## S on Si's site with added H near the interface of SiO2 on Si0.75Ge0.25(001) strained to Si, 3.9 Å into the Si0.75Ge0.25 from interface 1
hybrid DFT (HSE06) results
remark: one site in one model; one charge is only metastable; this method missed its lab check
transition level above valence band of Si0.75Ge0.25 (0/-1): 0.97 eV